Q: What does DFT-HSE06 give for Pb2HgO2Cl2 (space group C2/m, monoclinic)?
A: The theoretical band gap is 3.51 eV.

Task: estimate the DFT-PBEsol result for a (100)-oriented film of Pd5Au7 (~13 Å thick ({10-12} of the parent hexagonal lattice), outermost Au replaced by Ni).
Answer: theoretical band gap 0.00 eV

Q: What does DFT-HSE06 give for a (101)-oriented LaAuO surface (space group P4/nmm, tetragonal) (3.5 Å thick film)?
A: The theoretical band gap is 1.74 eV.

Task: estimate the DFT-HSE06 result for a (10-11)-oriented In8GaSn6 surface (space group R-3, rhombohedral) (13.6 Å thick film).
Answer: theoretical band gap 0.00 eV